MACE-MPA-0 (machine-learned potential) predicts that CrMoCN (#156) has a bulk modulus of 347 GPa.
DFT-PBE predicts that LiAg3Pd2H4(010) (#38) (slab thickness = 9.2 Å) has a density of states within about 0.2 eV of the Fermi level of 0.134 states/eV per atom.
SevenNet-0 (machine-learned potential) predicts that the (100) surface of SrCu2As2 (I4/mmm) (8.3 Å film) has a surface energy of 0.56 J/m2.
WC predicts that a slab cut parallel to the (0001) plane of Gd2O3 (~12 Å thick) has a largest spin moment on one atom of 6.882 μB.
DFT-PBEsol predicts that F_O (next to 1 Ir and 2 Nb) in Ir2NbVO8 (#47) (1 in every 16 substituted) has a lattice constant a of 3.081 Å, a lattice constant b of 6.398 Å, a lattice constant c of 6.545 Å, a mean distance from the doped site to its 3 nearest neighbours of 2.132 Å and a change in volume per atom of 0.827 %.
DFT-PBE gives PbCdTe2(11-20) (#166) (slab thickness = 8.8 Å) (remark: doubtful: it includes the strain energy of another functional's geometry) a surface energy of 0.13 J/m2.
RPBE predicts that V_Mg^{×} (site 2 of 4) in Mg7ZnS8 (#65) (calculated in a cell of 32 atoms) (remark: doubtful: the moment doesn't fit the electron count, so bands are partly filled on this k-mesh) has a net spin moment of the cell of 1.344 μB and a largest spin moment on one atom of 0.107 μB.
DFT-PBE gives ScTaPb2Ge2 (#5) a mean distance from Ge to its 10 nearest neighbours of 3.072 Å and a mean distance from Pb to its 10 nearest neighbours of 3.087 Å.
DFT-PBEsol gives C_i^{×} in Hf3ZrN4 (#47) (32-atom supercell, referenced to the pure elements) a formation energy of 4.42 eV.
DFT-PBEsol gives NaCl-type LuS a lattice constant a of 5.307 Å. Experimentally, LuS (Fm-3m) has a = 5.35 Å (cubic).
PBE+D3(BJ) predicts that a two-dimensional (2D) nanosheet of TiSn2S6 (#12) (number of layers: 1) has a cleavage energy of 0.36 J/m2.
DFT-PBEsol predicts that TaVSe8 (#89) has a density of states within about 0.4 eV of the Fermi level of 0.305 states/eV per atom, a spin polarisation near the Fermi level of 5.13 % and a largest spin moment on one atom of 0.344 μB.
DFT-PBE gives Te_Cl in matlockite-type LaOCl (1 in every 8 substituted) a lattice constant a of 4.118 Å, a lattice constant c of 7.400 Å, a mean distance from the doped site to its 18 nearest neighbours of 3.667 Å and a change in volume per atom of 5.339 %.
DFT-PBE predicts that La substituting for Ca in CaIn2O4 (I41/amd) (1 in 4) (remark: doubtful: it includes the strain energy of another functional's geometry) has a substitution energy of -0.25 eV.
hybrid DFT (HSE06) gives Al_Sc^{×} (site 3 of 3) in Sc7AlN8 (#65) (calculated in a cell of 32 atoms) a computed widest gap near the Fermi level of 1.072 eV and a computed gap between filled and empty levels of 1.072 eV.
DFT-PBEsol predicts that Cs2MnF6 (#225) has a volume of 19.5 Å³/atom.
DFT-PBE predicts that CaMg2S3O12 (P63/m) has an electron effective mass of 0.66 m_e.
PBE+D3(BJ) predicts that a (10-10) film of ZnTe (about 7 Å thick) has an electron affinity of 3.32 eV.
DFT-PBEsol gives the (110) surface of zinc-blende CdS (F-43m) (8.3 Å film) an electron affinity of 4.33 eV. As measured, CdS (P63mc) has an electron affinity of 4.5 eV (approximate value).
DFT (LDA) predicts that CsNiCl3 (#194) (remark: doubtful: it includes the strain energy of another functional's geometry) has a formation energy of -1.37 eV/atom.
DFT-PBEsol predicts that MoMn(010) (#65) (slab thickness = 8.5 Å) has a mean distance to the nearest neighbour of 2.545 Å, a distance between the film's outermost nuclei of 6.347 Å and a shortest distance between two atoms of 2.526 Å.
MACE-MPA-0 (machine-learned potential) predicts that cubic Ti2C has a volume of 13.3 Å³/atom.
DFT-PBEsol gives AuAlTe2(11-20) (#156) (slab thickness = 8.8 Å) an electron affinity of 4.12 eV.
DFT-PBE gives Cu6BrCl5 (#157) a volume of 20.5 Å³/atom.
DFT (r2SCAN) gives a two-dimensional (2D) nanosheet of In3Se2S an ionization potential of 6.39 eV.
MACE-MPA-0 (machine-learned potential) gives InCu3O2 (#166) an elastic constant C11 of 59.36 GPa, an elastic constant C12 of 50.04 GPa, an elastic constant C13 of 29.63 GPa, an elastic constant C33 of 43.09 GPa and an elastic constant C44 of -4.94 GPa.
DFT-PBE predicts that Mg3Cd3S3TeSe2 (#157) has a density of 3.985 g/cm³, a mean distance to the nearest neighbour of 2.541 Å, a lattice constant a of 7.418 Å, a lattice constant c of 6.924 Å, a mean distance from Te to its 4 nearest neighbours of 2.791 Å and a mean distance from Se to its 4 nearest neighbours of 2.602 Å.
DFT-PBEsol predicts that Ag2TaNbO6 (R3) has an elastic Debye temperature of 328.9 K.
DFT (r2SCAN) predicts that As_Si (site 1 of 2) in 6R-CaSi2 (#166) (1 in every 16 substituted) has a lattice constant a of 3.880 Å, a lattice constant c of 30.36 Å, a mean distance from the doped site to its 3 nearest neighbours of 2.456 Å and a change in volume per atom of 0.639 %.
DFT-PBEsol predicts that FePd(11-20) (#166) (slab thickness = 4.0 Å) has a magnetic moment of 1.71 μB/atom.
DFT (r2SCAN) predicts that the (0001) surface plane of akimotoite (MgSiO3) (#148) (slab thickness = 13.7 Å) has a mean distance to the nearest neighbour of 1.806 Å, a distance between the film's outermost nuclei of 11.94 Å and a shortest distance between two atoms of 1.742 Å.
PBE+D4 predicts that the (11-20) surface of CdZnS2 (P3m1) (7.9 Å film) has an electron affinity of 3.90 eV.